Calculated properties

vacancy-ordered double perovskite rubidium hexachloropalladate(IV), (111) facet, film thickness 5.7 Å by r2SCAN meta-GGA => γ_surf 0.10 J m⁻²
h-BN-type magnesium monoxide, (11-20) facet, film thickness 8.8 Å by PET-OMAD-S (machine-learned potential) => γ_surf 1.27 J m⁻² [measured: MgO (Fm-3m): surface energy 1.2 J/m² (single crystal, solid-vapour)]
LuN (lutetium(III) nitride) [Fm-3m, cubic], (001) facet, film thickness 9.5 Å by WC (remark: doubtful: it includes the strain energy of another functional's geometry) => γ_surf 1.33 J m⁻²
TaAs (tantalum monoarsenide) [I4_1md, tetragonal], (100) facet, film thickness 8.6 Å by GGA-PBEsol => γ_surf 2.58 J m⁻²